DFT results

When a gain peak (mostly the antisymmetric C-H stretch of CH3 bonded to Si) in the infrared difference spectrum (after less before, reacting groups only, field normal to the surface, 20 cm-1 line width) of the step Si-H* + SiMe3(NMe2) → Si-SiMe3* + HNMe2 on Si(111), with one H on each top Si atom (1.2 nm² cell) is calculated with r2SCAN+rVV10 (remark: not checked against measurements; this method's intensities are noisy on Si and Ge, and weak ones by twofold or more; the product may have lower forms), the increase in IIR per cell, reported as one line of the same peak amplitude is 17 km/mol.